Computed values

With r2SCAN meta-GGA, we obtain for tetragonal ZrTaZn6 [P4/mmm, No. 123] a states at the Fermi level of 0.46 per eV per atom.

With r2SCAN meta-GGA, we obtain for orthorhombic Ca2AuGe3 [Fmmm, No. 69] a states at the Fermi level of 0.13 per eV per atom.

Calculations on tetragonal Hf4ON [I41md, No. 109] with r2SCAN meta-GGA yield a states at the Fermi level of 0.38 per eV per atom.

Calculations on tetragonal NiPd2Zn5 [I4/mmm, No. 139] with r2SCAN meta-GGA yield a states at the Fermi level of 0.36 per eV per atom.

With r2SCAN meta-GGA, we obtain for hexagonal Mg3RhPd2In3 [P-62m, No. 189] a states at the Fermi level of 0.37 per eV per atom.

With r2SCAN meta-GGA, we obtain for tetragonal FePd2Au2 [I4/mmm, No. 139] a states at the Fermi level of 0.40 per eV per atom.

With r2SCAN+rVV10, we obtain for rhombohedral AuSn2Bi [R3m, No. 160] a states at the Fermi level of 0.56 per eV per atom.

With r2SCAN meta-GGA, we obtain for orthorhombic Hf2GaAl5 [Pbam, No. 55] a states at the Fermi level of 0.40 per eV per atom.

With r2SCAN meta-GGA, we obtain for Ti4Pd5 [P63/mcm] a states at the Fermi level of 0.84 per eV per atom.

With r2SCAN meta-GGA, we obtain for hexagonal Zr2NiAl3 [P63/mmc, No. 194] a states at the Fermi level of 0.60 per eV per atom.

Calculations on monoclinic Tl2AgHg2Br8 [C2/m, No. 12] with r2SCAN+rVV10 yield a states at the Fermi level of 0.14 per eV per atom.

With r2SCAN meta-GGA, we obtain for monoclinic BaCeCuS4 [P21/m, No. 11] a states at the Fermi level of 0.19 per eV per atom.